formula  space group  method  stiffness matrix element C44 [GPa]  ν (Hill average)  longitudinal wave velocity of the polycrystalline aggregate [km s⁻¹]  isotropic aggregate VS [km s⁻¹]  Debye characteristic temperature from elastic data [K]
Sr2Cu  I4/mcm  PET-OMat-S (machine-learned potential)  5.74  0.301  2.949  1.574  159.5
Ta3Ru4Al  P4/mmm  MACE-MPA-0 (machine-learned potential)  80.90  0.384  4.927  2.136  289.5